At the r2SCAN+rVV10 level, Mg7Bi [Fm-3m] shows a ΔH_f of 0.0 eV atom⁻¹. At the r²SCAN level, PdPtCuZn [F-43m] shows a K_0 of 189 GPa.